Calculated properties

compound	symmetry	case	functional	remark	electron affinity [eV]	experimental value
VSe	P6₃/mmc, No. 194	(101̄0) surface plane, Se termination above 2 V, from the bulk band edges	DFT-HSE06	-	3.30	-
Y₃CuO₆	P1̄, No. 2	(110) surface plane, O termination above O and Y, from the bulk band edges	DFT-HSE06	-	4.42	-
SrCuSF	P4/nmm, No. 129	(102) surface plane, CuF termination above SrS, from the bulk band edges	DFT-r2SCAN	-	1.58	-
BaS₃	P4̄2₁m, No. 113	(100) surface plane, S termination above BaS, from the bulk band edges	r²SCAN+rVV10	-	3.76	-
ScGaO₃	C2/c, No. 15	(110) surface plane, O termination above Sc, from the bulk band edges	DFT-r2SCAN	-	2.85	-
Sr₂SiS₄	P2₁/m, No. 11	(011) surface plane, SrS termination above S, from the bulk band edges	DFT-r2SCAN	-	1.97	-
Ba2Nd2Co4O11	Pmmm	(001) surface, ending in Co2O3 over 2 O, from the bulk band edges	DFT-r2SCAN	4f levels left out	5.26	-
ZnC₄N₂S₄O₈F₁₂	P2₁/c, No. 14	(101̄) surface plane, F (out of OF) termination above F (out of NF), C, F, O, SF, O, N (out of NF), CF, O (out of OF), F, O, S, Zn, S, O, F, OF, CF, NF, C, O, F, SF, O, O, SF, F, O, C, NF, CF, OF and F, from the bulk band edges	DFT-HSE06	-	1.39	-
BaPr₂ZnO₅	I4/mcm, No. 140	(101) surface plane, half a plane of O termination above Pr, from the bulk band edges	DFT-HSE06	4f levels left out	1.55	-
CsTi₂Cl₇	P2₁/m, No. 11	(101̄) surface plane, Cl termination above 2 Cl, from the bulk band edges	r²SCAN+U+rVV10	-	4.35	-
BiSeBr	Pnma	(101) surface, ending in Br over Br and Bi, from the bulk band edges	DFT-HSE06	-	4.31	-
Li₄TeO₅	P1̄, No. 2	(11̄3) surface plane, Li₄TeO₅ termination above Li₄TeO₅, from the bulk band edges	DFT-r2SCAN	-	2.89	-
CuAl₂AsSe₂	I4̄m2, No. 119	(116) surface plane, CuAl₂AsSe₂ termination above CuAl₂AsSe₂, from the bulk band edges	DFT-r2SCAN	-	3.90	-
Y₂OS₂	P2₁/c, No. 14	(100) surface plane, S termination above Y, from the bulk band edges	DFT-r2SCAN	-	2.33	-
hexagonal Gd₂O₃	P3̄m1, No. 164	(011̄1) surface plane, O termination above Gd, from the bulk band edges	DFT-HSE06	-	0.66	Gd2O3 (Ia-3): electron affinity 2.5 eV
ilmenite-type NiTiO₃	-	(011̄2) surface plane, O termination above O and NiTi, from the bulk band edges	r²SCAN+U	-	3.32	-
hexagonal BaTiO3	P63/mmc	(10-12) surface, ending in 2 O over half a plane of Ba4O4, Ti and O, from the bulk band edges	DFT-HSE06	-	2.78	BaTiO3 (phase not stated): electron affinity 3.82 eV (conduction band minimum relative to vacuum)
Ti₃O₃N₂	Cmcm, No. 63	(110) surface plane, 2 N termination above O, from the bulk band edges	DFT-r2SCAN	-	4.36	-
La3MgAlS7	P63	(11-20) surface, ending in La over LaS2, from the bulk band edges	DFT-HSE06	-	1.42	-
thiospinel CoRh₂S₄	Fd3̄m, No. 227	(311) surface plane, Rh termination above 3 S, from the bulk band edges	DFT-r2SCAN	-	4.87	-
antifluorite K₂PtCl₆	-	(331) surface plane, 2 Cl (out of KCl₃) termination above KCl (out of KCl₃) and Pt, from the bulk band edges	r²SCAN+rVV10	-	5.42	-
Rb2SnTe5	I4/mcm	(110) surface, ending in half a plane of Rb over Te, from the bulk band edges	r²SCAN+rVV10	-	2.48	-
Cu₉O₂(PO₄)₄(OH)₂	P1̄, No. 2	(010) surface plane, O termination above CuO, from the bulk band edges	DFT-r2SCAN	-	5.82	-
ZnNi(CN)4	P42/mcm	(100) surface, ending in half a plane of Zn over 2 N, from the bulk band edges	DFT-HSE06	-	3.14	-
Na3CoO3	P-1	(001) surface, ending in Na over O, from the bulk band edges	r²SCAN+U	-	1.42	-
clinopyroxene MgGeO₃	C2/c, No. 15	(110) surface plane, O termination above Mg, from the bulk band edges	DFT-r2SCAN	-	3.90	-
SrZnPdF₆	P312, No. 149	(112̄0) surface plane, F termination above F and F, from the bulk band edges	DFT-r2SCAN	-	5.01	-
ordered Ge₀.₄₃₇₅Si₀.₅₆₂₅	P1, No. 1	(120) surface plane, Ge₃Si₅ termination above Ge₄Si₄, from the bulk band edges	DFT-HSE06	-	4.03	-
Ga₂SnO₄	Ama2, No. 40	(100) surface plane, half a plane of SnO termination above O, from the bulk band edges	DFT-r2SCAN	-	3.30	-
BiScO₄	P2/c, No. 13	(001) surface plane, half a plane of O termination above half a plane of O and BiSc, from the bulk band edges	DFT-r2SCAN	-	5.94	-
Sr₂YGaS₅	Cmc2₁, No. 36	(010) surface plane, S termination above S, from the bulk band edges	DFT-r2SCAN	-	4.56	-
ordered InAs₀.₂₅P₀.₇₅	Amm2, No. 38	(010) surface plane, In₂P₂ termination above In₂AsP, from the bulk band edges	DFT-HSE06	-	4.34	-